Simulation summary

compound  system  method  remark  C 1s BE (vs. E_vac of the adsorbate-free surface, one-point calibration to experiment) [eV]
amorphous SiO2 with 4.1 OH per nm²  C atom (bonded to 3 H and C; C-C 1.52 Å; one of 2 alike) of intact adsorbed Hf(NEtMe)4, coverage 0.69 per nm²  PBEsol ΔSCF on r2SCAN+rVV10 geometries  its lab check passed, but had no case like this; one small patch, and a learned potential made the glass; the surface is metastable, as it has a lower form; at best metastable, as a reacted form is lower  289.77